Within DFT-r2SCAN, hexagonal La3CdAlS7 (P6_3) is found to have a strongest Raman line of 272 cm-1, a strongest Raman line percent of area of 9, a strongest Raman line efficiency of 130 ×10⁻⁹ per cm per sr, a total Raman efficiency of 1600 ×10⁻⁹ per cm per sr and a mean electronic permittivity of 6.35.
rhombohedral Ca2BiSbO6 (R3) was studied in DFT-r2SCAN, where its strongest Raman line equals 660 cm-1, its strongest Raman line percent of area equals 27, its strongest Raman line efficiency equals 250 ×10⁻⁹ per cm per sr, its total Raman efficiency equals 930 ×10⁻⁹ per cm per sr and its mean electronic permittivity equals 4.46.
Within DFT-r2SCAN, tetragonal Li2SrSnS4 (I-42m) is found to have a strongest Raman line of 343 cm-1, a strongest Raman line percent of area of 61, a strongest Raman line efficiency of 1400 ×10⁻⁹ per cm per sr, a total Raman efficiency of 2300 ×10⁻⁹ per cm per sr and a mean electronic permittivity of 4.65.
triclinic calcium magnesium pyrophosphate (CaMgP2O7) (P-1) was studied in DFT-r2SCAN, where its strongest Raman line equals 1049 cm-1, its strongest Raman line percent of area equals 18, its strongest Raman line efficiency equals 24 ×10⁻⁹ per cm per sr, its total Raman efficiency equals 130 ×10⁻⁹ per cm per sr and its mean electronic permittivity equals 2.68.
orthorhombic K2CuVS4 (Fddd) was studied in r2SCAN+rVV10 and r2SCAN, where its strongest Raman line equals 420 cm-1, its strongest Raman line percent of area equals 45, its strongest Raman line efficiency equals 2200 ×10⁻⁹ per cm per sr, its total Raman efficiency equals 4800 ×10⁻⁹ per cm per sr and its mean electronic permittivity equals 4.85.
ZnGaAlTe2Se2 (P1) was studied in r2SCAN+rVV10 and r2SCAN, where its strongest Raman line equals 123 cm-1, its strongest Raman line percent of area equals 56, its strongest Raman line efficiency equals 4400 ×10⁻⁹ per cm per sr, its total Raman efficiency equals 7900 ×10⁻⁹ per cm per sr and its mean electronic permittivity equals 7.26.
Within DFT-r2SCAN, orthorhombic Mg2SnGeN4 (Pmn2_1) is found to have a strongest Raman line of 592 cm-1, a strongest Raman line percent of area of 20, a strongest Raman line efficiency of 180 ×10⁻⁹ per cm per sr, a total Raman efficiency of 910 ×10⁻⁹ per cm per sr and a mean electronic permittivity of 5.12.
Within DFT-r2SCAN, Zn2SnS4 (I-42m) is found to have a strongest Raman line of 344 cm-1, a strongest Raman line percent of area of 47, a strongest Raman line efficiency of 2000 ×10⁻⁹ per cm per sr, a total Raman efficiency of 4200 ×10⁻⁹ per cm per sr and a mean electronic permittivity of 5.66.
Within r2SCAN+rVV10 and r2SCAN, orthorhombic arsenic pentaselenide (As2Se5) (Fdd2) is found to have a strongest Raman line of 266 cm-1, a strongest Raman line percent of area of 25, a strongest Raman line efficiency of 3700 ×10⁻⁹ per cm per sr, a total Raman efficiency of 15000 ×10⁻⁹ per cm per sr and a mean electronic permittivity of 6.38.
Within DFT-r2SCAN, La2Ag2O2TeSe (P4mm) is found to have a strongest Raman line of 74 cm-1, a strongest Raman line percent of area of 41, a strongest Raman line efficiency of 960 ×10⁻⁹ per cm per sr, a total Raman efficiency of 2400 ×10⁻⁹ per cm per sr and a mean electronic permittivity of 7.10.
Within DFT-r2SCAN, monoclinic Ca5NbN5 (Cm) is found to have a strongest Raman line of 465 cm-1, a strongest Raman line percent of area of 15, a strongest Raman line efficiency of 1300 ×10⁻⁹ per cm per sr, a total Raman efficiency of 9100 ×10⁻⁹ per cm per sr and a mean electronic permittivity of 5.81.
Heusler Ni2HfSn was studied in DFT-r2SCAN, where its strongest Raman line equals 113 cm-1.
Within DFT-r2SCAN, M-type yttrium tantalate is found to have a strongest Raman line of 820 cm-1, a strongest Raman line percent of area of 27, a strongest Raman line efficiency of 230 ×10⁻⁹ per cm per sr, a total Raman efficiency of 840 ×10⁻⁹ per cm per sr and a mean electronic permittivity of 4.29.
Within DFT-r2SCAN, orthorhombic Ca2InGaS5 (Cmc2_1) is found to have a strongest Raman line of 305 cm-1, a strongest Raman line percent of area of 23, a strongest Raman line efficiency of 710 ×10⁻⁹ per cm per sr, a total Raman efficiency of 3100 ×10⁻⁹ per cm per sr and a mean electronic permittivity of 5.78.
Within DFT-r2SCAN, Ca4AsNSe (I4mm) is found to have a strongest Raman line of 371 cm-1, a strongest Raman line percent of area of 42, a strongest Raman line efficiency of 500 ×10⁻⁹ per cm per sr, a total Raman efficiency of 1200 ×10⁻⁹ per cm per sr and a mean electronic permittivity of 6.47.
Within DFT-r2SCAN, monoclinic AgHgPS4 (Pc) is found to have a strongest Raman line of 198 cm-1, a strongest Raman line percent of area of 21, a strongest Raman line efficiency of 1400 ×10⁻⁹ per cm per sr, a total Raman efficiency of 7000 ×10⁻⁹ per cm per sr and a mean electronic permittivity of 6.60.
orthorhombic MgCd2S3 (Cmc2_1) was studied in DFT-r2SCAN, where its strongest Raman line equals 119 cm-1, its strongest Raman line percent of area equals 24, its strongest Raman line efficiency equals 42 ×10⁻⁹ per cm per sr, its total Raman efficiency equals 180 ×10⁻⁹ per cm per sr and its mean electronic permittivity equals 4.74.
Within DFT-r2SCAN, calcium ferrite-type CaAl2O4 is found to have a strongest Raman line of 541 cm-1, a strongest Raman line percent of area of 18, a strongest Raman line efficiency of 5.3 ×10⁻⁹ per cm per sr, a total Raman efficiency of 29 ×10⁻⁹ per cm per sr and a mean electronic permittivity of 3.34.
orthorhombic Te2SeO7 (Pmn2_1) was studied in r2SCAN+rVV10 and r2SCAN, where its strongest Raman line equals 83 cm-1, its strongest Raman line percent of area equals 10, its strongest Raman line efficiency equals 250 ×10⁻⁹ per cm per sr, its total Raman efficiency equals 2500 ×10⁻⁹ per cm per sr and its mean electronic permittivity equals 4.01.
trigonal SrAlSiH (P3m1) was studied in DFT-r2SCAN, where its strongest Raman line equals 152 cm-1, its strongest Raman line percent of area equals 53, its strongest Raman line efficiency equals 3500 ×10⁻⁹ per cm per sr, its total Raman efficiency equals 6600 ×10⁻⁹ per cm per sr and its mean electronic permittivity equals 11.29.
Within r2SCAN+rVV10 and r2SCAN, Zn4TeSe3 (R3m) is found to have a strongest Raman line of 239 cm-1, a strongest Raman line percent of area of 34, a strongest Raman line efficiency of 67 ×10⁻⁹ per cm per sr, a total Raman efficiency of 200 ×10⁻⁹ per cm per sr and a mean electronic permittivity of 6.83.
Ag3AsS4 (I-42m) was studied in DFT-r2SCAN, where its strongest Raman line equals 341 cm-1, its strongest Raman line percent of area equals 68, its strongest Raman line efficiency equals 61000 ×10⁻⁹ per cm per sr, its total Raman efficiency equals 90000 ×10⁻⁹ per cm per sr and its mean electronic permittivity equals 8.03.
Within DFT-r2SCAN, tetragonal tricalcium aluminate (Ca3Al2O6) (I4/mmm) is found to have a strongest Raman line of 779 cm-1, a strongest Raman line percent of area of 39, a strongest Raman line efficiency of 33 ×10⁻⁹ per cm per sr, a total Raman efficiency of 87 ×10⁻⁹ per cm per sr and a mean electronic permittivity of 3.38.
rhombohedral Mg3Ga2S6 (R3) was studied in DFT-r2SCAN, where its strongest Raman line equals 163 cm-1, its strongest Raman line percent of area equals 47, its strongest Raman line efficiency equals 330 ×10⁻⁹ per cm per sr, its total Raman efficiency equals 690 ×10⁻⁹ per cm per sr and its mean electronic permittivity equals 4.38.
Within DFT-r2SCAN, monoclinic Bi6ZnO8(SO4)2 (C2) is found to have a strongest Raman line of 976 cm-1, a strongest Raman line percent of area of 10, a strongest Raman line efficiency of 120 ×10⁻⁹ per cm per sr, a total Raman efficiency of 1200 ×10⁻⁹ per cm per sr and a mean electronic permittivity of 4.32.
Within r2SCAN+rVV10 and r2SCAN, Zn3InAlSe6 (R3) is found to have a strongest Raman line of 133 cm-1, a strongest Raman line percent of area of 40, a strongest Raman line efficiency of 1200 ×10⁻⁹ per cm per sr, a total Raman efficiency of 2900 ×10⁻⁹ per cm per sr and a mean electronic permittivity of 6.25.
Within DFT-r2SCAN, tialite (aluminum titanate) is found to have a strongest Raman line of 884 cm-1, a strongest Raman line percent of area of 28, a strongest Raman line efficiency of 230 ×10⁻⁹ per cm per sr, a total Raman efficiency of 800 ×10⁻⁹ per cm per sr and a mean electronic permittivity of 3.85.
Within r2SCAN+rVV10 and r2SCAN, rhombohedral Cu3TaTe3S (R3m) is found to have a strongest Raman line of 202 cm-1, a strongest Raman line percent of area of 45, a strongest Raman line efficiency of 5600 ×10⁻⁹ per cm per sr, a total Raman efficiency of 12000 ×10⁻⁹ per cm per sr and a mean electronic permittivity of 8.18.
BaSc2Si3O10 (P21/m) was studied in DFT-r2SCAN, where its strongest Raman line equals 358 cm-1, its strongest Raman line percent of area equals 8, its strongest Raman line efficiency equals 16 ×10⁻⁹ per cm per sr, its total Raman efficiency equals 190 ×10⁻⁹ per cm per sr and its mean electronic permittivity equals 3.25.
trigonal CdZnTe2 (P3m1) was studied in r2SCAN+rVV10 and r2SCAN, where its strongest Raman line equals 126 cm-1, its strongest Raman line percent of area equals 63, its strongest Raman line efficiency equals 270 ×10⁻⁹ per cm per sr, its total Raman efficiency equals 420 ×10⁻⁹ per cm per sr and its mean electronic permittivity equals 7.53.
triclinic BaAu2GeSeS3 (P1) was studied in r2SCAN+rVV10 and r2SCAN, where its strongest Raman line equals 52 cm-1, its strongest Raman line percent of area equals 27, its strongest Raman line efficiency equals 3200 ×10⁻⁹ per cm per sr, its total Raman efficiency equals 12000 ×10⁻⁹ per cm per sr and its mean electronic permittivity equals 6.52.
Within r2SCAN+rVV10 and r2SCAN, orthorhombic Ca3BiP (Pnma) is found to have a strongest Raman line of 111 cm-1, a strongest Raman line percent of area of 44, a strongest Raman line efficiency of 4800 ×10⁻⁹ per cm per sr, a total Raman efficiency of 11000 ×10⁻⁹ per cm per sr and a mean electronic permittivity of 8.62.